{"compound": "Tl2CaSe2 (thallium calcium selenide)", "space_group": "R-3m", "system": "scheme: MBD-FI, parts: layers", "method": "HSE06+TS", "E_exf (HSE06+TS) [meV/Å^2]": 30.0}
{"compound": "SbPO4", "space_group": "P2_1/m", "system": "scheme: MBD-FI, parts: layers", "method": "HSE06+TS (on r2SCAN+rVV10's structures)", "E_exf (HSE06+TS) [meV/Å^2]": 27.2}
{"compound": "HAsO3", "space_group": "P-1", "system": "scheme: MBD, parts: layers", "method": "HSE06+TS (on r2SCAN+D4's structures)", "E_exf (HSE06+TS) [meV/Å^2]": 47.6}